Computed values

With r²SCAN+rVV10, we obtain for the band of the Si-Cl stretch of Cl bonded to Ir and Si (mixed with the bend of IrH bonded to 9 Ir and Si; symmetric Ir-Si stretch of SiH bonded to Cl and two Ir; the lower in wavenumber of 2 such; one mode per cell) at the reacting site before the step SiH2Cl* → SiH2* + Cl* (earlier: SiH2Cl2 dissociates at its bond to Cl) on pristine Ir(111) slab (computational cell 1.0 nm² in area) (remark: such values missed their lab check in r2SCAN+rVV10; one H had left the Si atom beforehand, which the equation doesn't show) a harmonic normal-mode frequency of 390 cm⁻¹ and a harmonic band position after H → D exchange of 374 cm⁻¹.
Calculations on the band of the bend of OH bonded to Ga and In (the lower in wavenumber of 2 such; one mode per cell) at the reacting site before the step O-AlCl2* + H2O → O-AlCl(OH)* + HCl (earlier: AlCl3 monomer binds at O-H and loses Cl as HCl) on OH-terminated amorphous InGaZnO4 (6.9 OH nm⁻²) (computational cell 1.2 nm² in area) with r²SCAN+rVV10 (remark: such values missed their lab check in r2SCAN+rVV10; one small patch, and a learned potential made the glass) yield a harmonic normal-mode frequency of 832 cm⁻¹ and a harmonic band position after H → D exchange of 610 cm⁻¹.